First-principles data

monoclinic O3 W1 (P21/c), Ar at an interstitial site
functional: hybrid DFT (HSE06)
remark: this charge state isn't settled
distance from the Ar atom to its nearest neighbour, O (charge +1): 2.36 Å
distance from the Ar atom to its nearest neighbour, O (charge 0): 2.54 Å
distance from the Ar atom to its nearest neighbour, O (charge -2): 2.56 Å